| Compound | Functional | Remark | Closest Cu separation at the energetically most favourable adsorption site [Å] | Height above the topmost atom of the clean surface at the most stable adsorption site [Å] | Bader charge at the most stable site [e] | Unsigned Hirshfeld spin moment of the adatom in its ground-state adsorption site [μ_B] |
|---|---|---|---|---|---|---|
| single W adatom on Cu(111) with Zr in a quarter of its top layer | r²SCAN+rVV10 | the adatom is metastable, as it's lower once it enters or rearranges the surface; the added element's arrangement is assumed | 2.55 | 1.35 | -0.66 | 0.50 |